Calculated properties

Within r2SCAN+rVV10, CeCdBi2 [I4/mmm, #139] is found to have a formation energy of -0.6 eV per atom. Within r2SCAN, Hf5ZrZn4 [P4/mmm, #123] is found to have a formation energy of -0.2 eV per atom.